Pd<sub>6</sub>AuAl [I4<sub>1</sub>/amd] by r2SCAN -> shear modulus of elasticity 41 GPa, Young's modulus 114 GPa
Cs<sub>2</sub>CdSnO<sub>4</sub> [I-4] by r2SCAN -> shear modulus of elasticity 15.2 GPa, Young's modulus 41.2 GPa
Fe<sub>3</sub>Co<sub>4</sub>Zn [R-3m] by r2SCAN -> shear modulus of elasticity 106 GPa, Young's modulus 269 GPa
FeMo(BO3)2 [R-3] by r2SCAN+U -> shear modulus of elasticity 95 GPa, Young's modulus 245 GPa
K2Ni2Si2O7 [C2/m] by r2SCAN+U -> shear modulus of elasticity 30 GPa, Young's modulus 79 GPa
Os<sub>3</sub>IrSi<sub>4</sub> [R3] by r2SCAN -> shear modulus of elasticity 35 GPa, Young's modulus 99 GPa
Ca<sub>2</sub>Ni<sub>17</sub> [R-3m] by r2SCAN -> shear modulus of elasticity 84 GPa, Young's modulus 214 GPa
Pt<sub>2</sub>Ti<sub>9</sub>N<sub>8</sub> [I4/mmm] by r2SCAN -> shear modulus of elasticity 150 GPa, Young's modulus 378 GPa